DFT results

1. Sc8As4S3 (space group C2/m): r²SCAN highest phonon energy ħω_max 37 meV